RPBE at r2SCAN's lattice predicts that the Sn<sub>Zn</sub>–Si<sub>Zn</sub> pair in ZnO (Cs-symmetric defect, net charge +2) has a ⟨d(Si–O)⟩ over 4 O neighbors of the defect Si of 1.660 Å.